Within r²SCAN+rVV10, the band of the O-H stretch of OH bonded to Hf and Si (one mode per cell) at the reacting site before the step O-Hf(OMe)3* → O-HfH(OMe)2* + H2C=O (earlier: Hf(OMe)4 monomer binds at O-H and loses OMe as MeOH) on OH-terminated α-cristobalite SiO2(101) with 4.9 single Si-OH groups per nm² (in-plane cell area of 1.6 nm²) (remark: such values missed their lab check in r2SCAN+rVV10) is found to have a harmonic vibrational frequency of 3684 cm^-1, a band position with Morse anharmonic correction of 3491 cm^-1 and a ν̃_harm with H replaced by ²H of 2681 cm^-1.